DFT results

r²SCAN predicts that F off-centre on a vacant Si site in NiSi (Pnma) (MnP type structure, 96-site supercell) (remark: not checked against measurements) has a formation-energy difference E_f(off-centre F on vacant Ni site) − E_f(this configuration), Si-rich limit of 0.22 eV and a formation energy of interstitial F minus that of this configuration, Si-rich limit of 0.85 eV.